Computed values

We ran rev-vdW-DF2 on CrClBr2 [C2/m] and found that its enthalpy of formation is -1.11 eV atom⁻¹.

When CaSnS2 [P4/nmm, tetragonal] is calculated with r²SCAN, the V/N is 24.1 A^3/atom.

We ran GGA-PBEsol on TiCoNiZn (110) [F-43m, cubic] (10.2 Å film) and found that its electron work function is 4.55 eV.

We ran r2SCAN+SOC on substitutional lead on the molybdenum site (next to 2 V and 6 W) in VW5Mo6 [Immm, orthorhombic] (1 in 12) and found that its density of states N(E) averaged over approximately EF ± 0.4 eV is 0.513 states/eV per atom.

When a 2D sheet of Te2Se [P63mc, hexagonal] (2 layers) is calculated with HSE06+D3(BJ), the theoretical energy gap is 0.72 eV.

When substitutional bromine on the fluorine site in PdPbF6 [R-3, rhombohedral] (1 in 24) is calculated with GGA-PBEsol, the theoretical largest gap near EF is 1.333 eV and the theoretical energy gap between occupied and unoccupied states is 1.333 eV.

We ran HSE12s on WCr (001) [P4/nmm, tetragonal] (18.0 Å film) and found that its theoretical energy gap is 0.00 eV.

When V2N [P42/mnm, tetragonal] is calculated with LAK, the density of states N(E) averaged over approximately EF ± 0.4 eV is 0.797 states/eV per atom.

When substitutional platinum on the zinc site in kesterite Cu2ZnGeS4 (1 in 5) is calculated with MACE-MPA-0 (machine-learned potential), the energy of substitution is 1.62 eV.

We ran PET-OMat-S+D3(BJ) (machine-learned potential) on PdSe6I2 [P-1, triclinic] (remark: doubtful: it relaxed to a cell whose proportions differ from the given one's by over 8%) and found that its isotropic shear modulus μ (Hill approximation) is 14.07 GPa, its E_VRH is 35.08 GPa and its Poisson's ratio νH in the Hill approximation is 0.246.

When BaZnGe3 (100) [I4mm, tetragonal] (4.7 Å film) is calculated with BLYP (remark: doubtful: it includes the strain energy of another functional's geometry), the E_surf is 0.27 J/m^2.

When Sr2Ta2O7 (110) [C2/m, monoclinic] (5.6 Å film) is calculated with MACE-MPA-0 (machine-learned potential), the E_surf is 0.63 J/m^2.

We ran LDA on a neutral nitrogen interstitial in Mg3HfTi2N6 [C2/m, monoclinic] (48-atom cell) and found that its net magnetic moment of the simulation cell (spin only) is 1 Bohr magnetons and its highest spin magnetic moment among all atomic sites is 0.340 Bohr magnetons.

When W2Cu5Pt7Ni2 [I-42m, tetragonal] is calculated with EAM (force field) (remark: doubtful: it relaxed to a cell whose proportions differ from the given one's by over 8%), the bulk elastic modulus is 197 GPa.

When W3Si5C8 [Cm, monoclinic] is calculated with r²SCAN, the density of states N(E) averaged over approximately EF ± 0.4 eV is 0.197 states/eV per atom.

We ran r²SCAN on substitutional palladium on the copper site in La2CuIn7 [P4mm, tetragonal] (1 in 4) and found that its density of states N(E) averaged over approximately EF ± 0.4 eV is 0.374 states/eV per atom.

When substitutional manganese on the tin site in LiNbO3-type ZnSnO3 (1 in 8) is calculated with r2SCAN+rVV10, the net magnetic moment of the simulation cell (spin only) is 3 Bohr magnetons and the highest spin magnetic moment among all atomic sites is 2.694 Bohr magnetons.

When InGaO3 II is calculated with SevenNet-0 (machine-learned potential), the enthalpy of formation is -1.76 eV atom⁻¹.

When substitutional tantalum on the vanadium site (site 2 of 4) in ZrNb3V8 [P3m1, trigonal] (1 in 24) is calculated with AM05, the density of states N(E) averaged over approximately EF ± 0.4 eV is 1.181 states/eV per atom.

When high-pressure UO3 (100) (13.0 Å film) is calculated with N12, the theoretical energy gap is 1.72 eV. Experimentally, bulk UO3 (phase not stated) has a band gap of 2.3 eV.

When a film with its surfaces parallel to the (010) planes of WSi2C3 (about 14 Å thick (on the ordered crystal's own axes)) is calculated with r²SCAN, the electron work function is 5.31 eV.

When a neutral nickel antisite on the antimony site in Sr3Ni4Sb4 [I-42m, tetragonal] (33-atom cell, from the pure elements) is calculated with r²SCAN, the formation energy is 2.26 eV.

We ran r2SCAN+D3(BJ)-ATM on Ag3AsS4 (100) [Pmn21, orthorhombic] (11.6 Å film) and found that its E_vac − E_VBM is 5.90 eV.

When Cl substituting for Se (site 6 of 6) in TaW3Se6Te2 [P3m1] (1 in 18) is calculated with MS0 (remark: doubtful), the density of states N(E) averaged over approximately EF ± 0.4 eV is 0.362 states/eV per atom.

We ran HSE06 on Be2Zn2Te3Se [Pm, monoclinic] (remark: doubtful: it includes the strain energy of another functional's geometry) and found that its BeZnTe2–BeZnSe2 mixing energy (Pmc21 endmembers as reference) is 30.65 meV per atom.

We ran r2SCAN+rVV10 on MnGa2O4 (110) [C2/m, monoclinic] (11.5 Å film) (remark: not the ground state) and found that its E_vac − E_VBM is 4.53 eV.

When a neutral vacant iodine site (next to 2 Ca and 1 Cd) in Ca2CdI6 [C2/m, monoclinic] (27-atom cell, from the pure elements) is calculated with r2SCAN+rVV10, the formation energy is 3.44 eV.

When AuInBi [P63mc, hexagonal] is calculated with r²SCAN (remark: without LO-TO splitting), the highest-frequency Γ mode without LO–TO splitting is 122 cm⁻¹.

We ran LDA on BaYAg2 (110) [P4/mmm, tetragonal] (5.3 Å film) and found that its density of states N(E) averaged over approximately EF ± 0.2 eV is 1.029 states/eV per atom.

When substitutional platinum on the zinc site in cubic ZnTe (1 in 16) is calculated with HSE06, the theoretical largest gap near EF is 1.426 eV and the theoretical energy gap between occupied and unoccupied states is 0.000 eV. In the lab, undoped ZnTe (cubic, F-43m) shows a band gap of 2.2 eV (298 K).

When MgZn2-type ScTc2 (10-10) (9.0 Å film) is calculated with HSE06, the density of states N(E) averaged over approximately EF ± 0.2 eV is 0.451 states/eV per atom.

When CuAuSn [I4/mmm] is calculated with LDA, the enthalpy of formation is -0.08 eV atom⁻¹.